CmVO<sub>4</sub> in P2<sub>1</sub>/c, no. 14 was studied in r2SCAN+U, where its spin-induced phonon frequency shift at the Gamma point equals 0 cm^-1 and its lowest Γ-point optical phonon frequency across both magnetic orders equals 53 cm^-1.